Formula  Space group  System  Theory  Remark  Result
Fe3Pt2Ni3  #115  gallium atom occupying an iron lattice site (next to 4 Fe, 4 Ni and 4 Pt), 16.7% Ga  r²SCAN  -  mean density of states in a window of roughly ±0.4 eV centred on EF 0.655 states/eV per atom; near-EF spin polarization -60.70 %; net spin magnetization integrated over the cell 21.26 μ_B; largest atomic spin magnetic moment 3.229 μ_B
Be3Cu  #12  -  DFT-LDA  -  mean density of states in a window of roughly ±0.4 eV centred on EF 0.159 states/eV per atom
TaN  #189  neutral tantalum-site vacancy (3-fold site), 36-atom cell  GGA-PBE  -  mean density of states in a window of roughly ±0.4 eV centred on EF 0.213 states/eV per atom
TaNb2CN2  Pm  -  GGA-PBE  doubtful: the average over energy may be far from the value at the Fermi level itself, and can even change the other way  mean density of states in a window of roughly ±0.4 eV centred on EF 0.248 states/eV per atom
C14 TaCr2  -  -  r²SCAN  -  mean density of states in a window of roughly ±0.4 eV centred on EF 0.832 states/eV per atom
MoRu  #187  tungsten atom occupying a molybdenum lattice site, 1 in 18  r²SCAN  -  mean density of states in a window of roughly ±0.4 eV centred on EF 0.890 states/eV per atom
SrPd2As2  #139  barium atom occupying a strontium lattice site, 1 in 5  r²SCAN  -  mean density of states in a window of roughly ±0.4 eV centred on EF 0.424 states/eV per atom
Si8GeC5Sn2  #156  -  r²SCAN  -  mean density of states in a window of roughly ±0.4 eV centred on EF 0.205 states/eV per atom
Si4Sn3Ge  P-43m  Sb substituting for Sn, 16.7% Sb  DFT-LDA  -  mean density of states in a window of roughly ±0.4 eV centred on EF 0.251 states/eV per atom
NbMoS2Se2  -  2D form  WC  doubtful  mean density of states in a window of roughly ±0.4 eV centred on EF 0.502 states/eV per atom
HfNi2Si2  I4/mmm  Ga substituting for Si, under -1.6% of biaxial strain in the (001) plane, 25% Ga  rSCAN  -  mean density of states in a window of roughly ±0.4 eV centred on EF 0.599 states/eV per atom
TaNb2Al9  #71  neutral aluminum-site vacancy (site 4 of 4), 36-atom cell  vdW-DF-cx  -  mean density of states in a window of roughly ±0.4 eV centred on EF 0.317 states/eV per atom
TaMoN  #129  -  GGA-PBE  -  mean density of states in a window of roughly ±0.4 eV centred on EF 0.286 states/eV per atom
Ta2NbC3  #164  neutral tantalum on the niobium site, 24-atom cell  GGA-PBEsol  -  mean density of states in a window of roughly ±0.4 eV centred on EF 0.316 states/eV per atom
fluorite-type CoSi2  #225  zinc atom occupying a cobalt lattice site, 1 in 8  WC  -  mean density of states in a window of roughly ±0.4 eV centred on EF 0.253 states/eV per atom
NbMoCSi  #156  boron atom occupying a carbon lattice site, 11.1% B  r²SCAN  doubtful: the average over energy may be far from the value at the Fermi level itself, and can even change the other way  mean density of states in a window of roughly ±0.4 eV centred on EF 0.588 states/eV per atom